crystal; symmetry; system; theory; result
ordered MoS1.5Se0.5; P2_1/m; (001)-plane biaxial strain: -2.4%; PET-OMat-S+D3(BJ) (machine-learned potential); average volume per atom 17 A^3/atom
CuH3K; Pm-3m; -; PBEsol; "mass density 3.554 g/cm3; mean nearest-neighbor separation 1.986 Å; cell parameter a 3.668 Å; avg. NN distance at the Cu site (6 neighbors) 1.834 Å"
Al3BiO6; R3; -; PBE; "lowest zone-center optical phonon frequency (negative if imaginary) 125.4 cm-1; orientationally averaged electronic relative permittivity εr,∞ 4.749; orientationally averaged refractive index in the long-wavelength limit 2.179; Δn (ne − no) 0.000"
CGeSi2; Pm; -; PBEsol; "cell parameter a 5.771 Å; lattice constant b 3.462 Å; c 6.130 Å; mass density 3.818 g/cm3; mean nearest-neighbor separation 2.051 Å; lattice parameter β (conventional cell) 90.22 °"
Cs4Ge3S3; Fmm2; under 0.5 GPa; r2SCAN; "cell parameter a 8.898 Å; lattice constant b 10.30 Å; c 15.64 Å; mass density 3.917 g/cm3; mean nearest-neighbor separation 2.818 Å; shortest bond length from S to its first coordination sphere 2.210 Å"
AlMnRu2; I4/mmm; (001)-plane biaxial strain: -2%; PBEsol; total magnetic moment per atom 0.0 μ_B/atom
MgPbSSe; Pmm2; -; PET-OMat-S (machine-learned potential); average volume per atom 27 A^3/atom
PbGe2Se3; P-3m1; +0.8% biaxial strain in the (0001) plane; PBE; "strain energy 0.815 meV per atom; average in-plane stress (tensile positive) 0.695 GPa"
EuGa2S2Se2; Pm; +3% biaxial strain in the (001) plane; PBE; average volume per atom 26 A^3/atom
Fe2Mn; P-3m1; (10-10)-plane biaxial strain: +1.5%; PBE; total magnetic moment per atom 1.7 μ_B/atom
Cd4TeS3; P-43m; +0.8% uniaxial strain along [111]; LDA; theoretical minimum direct band gap 0.494 eV
Ga2AlAs3; I-4m2; -; PBE; lowest zone-center optical phonon frequency (negative if imaginary) 72.77 cm-1